ZrSiO4 [I41/amd], Be(Zr) / DD-RSH-CAM (remark: a charge may not be stable) / transition level above valence band (0/-1): 2.46 eV / transition level below conduction band (0/-1): 5.54 eV / transition level above valence band (-1/-2): 2.61 eV / transition level below conduction band (-1/-2): 5.39 eV
single Ni interstitial in H-free a-SiOC containing 9% C, mean over the most stable site of each cell / DD-PBE0 on r2SCAN geometries (remark: not checked against measurements; the glass is a bond-switching model) / transition level above valence band (+2/+1): 2.97 eV / transition level above valence band (+1/-1): 4.81 eV
CuAu-I ordered In0.5Ga0.5As, Ru(Ga), overall spin moment 0 μB when the defect charge is +1, 1 μB when it is 0 / HISS (remark: this method missed its lab check) / transition level above valence band (+1/0): 0.43 eV / transition level below conduction band (+1/0): 0.51 eV
Al7BN8 [Cm], Au(Al), ordered alloy, Wyckoff position 4b, coordinated by 4 N at an average distance of 1.90 Å / G0W0 from r2SCAN + r2SCAN relaxation energies (remark: spin-orbit coupling matters here, and is left out; less sure for a partly filled d or f shell; a charge may not be stable; the host's gap may be too narrow; not converged with the cell's size; not checked against measurements) / transition level above valence band (0/-1): 2.55 eV / transition level above valence band (-1/-2): 2.68 eV
monoclinic Ga2O3, Be(Ga)-Si(Ga), lowest-energy configuration for each charge state / r2SCAN (remark: its two charges lie on unlike sites or axes; not checked against measurements) / transition level above valence band (+1/0): 0.04 eV / pressure coefficient of the transition level's height above the valence band (+1/0): -4 meV/GPa / pressure coefficient of the transition level's depth below the conduction band (+1/0): 49 meV/GPa
ordered Hf0.5Zr0.5O2 [P21], Pd(i), ordered alloy / G0W0 from r2SCAN + r2SCAN relaxation energies (remark: a lower state may be missing; less sure for a partly filled d or f shell; an unsure finite-size correction; a charge may not be stable; the host's gap may be too narrow; not converged with the cell's size; not checked against measurements) / transition level above valence band (+4/+3): 1.12 eV
an extra Tl atom in porous organosilicate glass (SiCOH) with two methyl groups to three Si, mean over cells' lowest sites / r2SCAN (remark: not checked against measurements; the glass is a bond-switching model; inside a band) / transition level above valence band (+2/+1): -0.97 eV
zinc-blende GeSi [F-43m], Sc on Si's site / DD-RSH-CAM (remark: not converged with the cell's size; less sure for a partly filled d or f shell; a lower state may be missing; a charge may not be stable; this method missed its lab check) / transition level above valence band (+1/0): 0.02 eV / transition level below conduction band (+1/0): 0.99 eV
CaF2 [Fm-3m], F(i), overall spin moment 1 μB when the defect charge is 0, 0 μB when it is -1 / DD-r2SCAN / transition level above valence band (0/-1): 4.15 eV / transition level below conduction band (0/-1): 8.61 eV
cubic Y2O3 [Ia-3], Al on Y's site next to Hf on Y's site, in its lowest form at each charge / HSE06 (remark: not checked against measurements) / transition level above valence band (+1/0): 5.05 eV / pressure coefficient of the transition level's height above the valence band (+1/0): 17 meV/GPa / pressure coefficient of the transition level's depth below the conduction band (+1/0): 12 meV/GPa
antimonselite (Sb2Se3), Pt(i) / DD-RSH-CAM (remark: a lower state may be missing; spin-orbit coupling matters here, and is left out; less sure for a partly filled d or f shell; this method missed its lab check) / transition level above valence band (+4/0): 0.49 eV / transition level below conduction band (+4/0): 0.88 eV / transition level above valence band (0/-2): 1.00 eV / transition level below conduction band (0/-2): 0.37 eV
diamond cubic Si [Fd-3m], Ga(Si)-Ni(i), lowest-energy configuration for each charge state / r2SCAN / transition level above valence band (0/-1): 0.35 eV / pressure coefficient of the transition level's height above the valence band (0/-1): -17 meV/GPa / pressure coefficient of the transition level's depth below the conduction band (0/-1): -1 meV/GPa
rhombohedral Bi2Te3 [R-3m], Si on Te's site, on the 6c site with 3 Bi + 2 Te neighbours at a mean 3.36 Å / DD-RSH-CAM (remark: spin-orbit coupling matters here, and is left out; a charge may not be stable; this method missed its lab check) / transition level above valence band (+4/0): 0.20 eV / transition level below conduction band (+4/0): 0.50 eV
isolated iron adatom on an unsupported 2H-MoSe2 monolayer / rev-vdW-DF2 (remark: the same atoms are lower as another defect; such values missed their lab check) / transition level above valence band (0/-1): 1.91 eV / transition level below conduction band (0/-1): -0.42 eV / transition level relative to the vacuum level (0/-1): -3.62 eV
4H-SiC [P63mc], S on C's site next to interstitial F, in its lowest form at each charge / DD-r2SCAN (remark: not checked against measurements) / transition level above valence band (0/-1): 3.26 eV / pressure coefficient of the transition level's height above the valence band (0/-1): 5 meV/GPa / pressure coefficient of the transition level's depth below the conduction band (0/-1): -2 meV/GPa
tellurantimony (Sb2Te3), Si(i) / HSE06 (remark: an unsure finite-size correction; a lower state may be missing; spin-orbit coupling matters here, and is left out; a charge may not be stable; this method missed its lab check) / transition level above valence band (+4/+2): 0.02 eV / transition level below conduction band (+4/+2): 0.45 eV